Calculated properties

- La₄TeSe₃Cl₄ in Fmm2: r2SCAN+D3(BJ) mean Te–neighbor distance (4 nearest neighbors) 3.151 Å
- BeMg3SeTe2S in Cm: r2SCAN meta-GGA mean Te–neighbor distance (4 nearest neighbors) 2.695 Å, mean S–neighbor distance (4 nearest neighbors) 2.457 Å